Computed values

CaAg$_{2}$GeS$_{4}$ [I222]
functional: evGW0@r2SCAN
median ħω of optical transitions: 6.592 eV